Calculated properties

When tetragonal GaCoMn (space group #107) is calculated with DFT (r2SCAN), the volume is 12.8 Å³ per atom.